Computed values

Formula, Method, Remark, Energy of reaction with all species adsorbed separately [eV]
the reaction cyclo[C(CHC)CH(O)CHCCHCH]* → cyclo[C(CHC)CH(O)CHCCCH]* + H* on Ru(10-11), optB88-vdW//rev-vdW-DF2, not checked against measurements, 0.06
the reaction CH2CHCH2* + O* → CH2CCH2* + OH* on Mo(111), RPBE//rev-vdW-DF2, not checked against measurements, 0.38